We ran transition-state theory on ωB97M-V//r²SCAN+rVV10 on tricarbonyl(trimethylenemethane)ruthenium adsorbed on a full inhibitor layer of butylphosphonic acid (bound by BuPO3H2 + OH* → PC4H10O3* + H2O; 3.3 per nm²), less one molecule per cell, on a-HfO2 (6.7 OH/nm²) (1.19 nm² cell, gas at 10 Pa) (remark: not checked against measurements; one patch of a glass that a learned potential made; with estimated vibrations) and found that its lg θeq for molecular adsorption at 250 °C, with no reactions considered is -6.0.

When MoCl5 adsorbed on a full inhibitor layer of hexanethiol (bound by HexSH + OH* → C6H13S* + H2O; 4.5 per nm²), less one molecule per cell, on a-Al2O3 (7.2 OH/nm²) (1.11 nm² cell, gas at 10 Pa) is calculated with transition-state theory on optB88-vdW//r²SCAN+rVV10 (remark: not checked against measurements; one patch of a glass that a learned potential made; the slab has a lower form; with estimated vibrations), the lg θeq for molecular adsorption at 400 °C, with no reactions considered is -5.7.